Simulation summary

DFT-r2SCAN predicts that interstitial Si (Si(i)) in cubic BAs (charge state q = 0) (remark: its structure depends on the supercell's size) has an on-site spring constant k_min of silicon in the most compliant direction of 5.8 eV/Å², an intermediate principal on-site spring constant k_mid of silicon of 21.6 eV/Å² and an on-site spring constant k_max of silicon in the direction of greatest stiffness of 32.8 eV/Å².